{"compound": "low-density amorphous InGaZnO4 (5.24 g/cm³)", "system": "O atom (bonded to 2 In and 2 Zn; 3.11 Å from the defect) at interstitial H (charge +1; as a hydroxyl; nearest metals In at 2.6 Å, Zn at 2.6 Å, Ga at 2.7 Å, In at 2.8 Å and Zn at 2.8 Å)", "method": "r²SCAN", "remark": "such values missed their lab check; a learned potential made the glass", "¹⁷O quadrupole coupling constant (C_Q) [MHz]": -3.58, "electric field gradient asymmetry parameter": 0.69}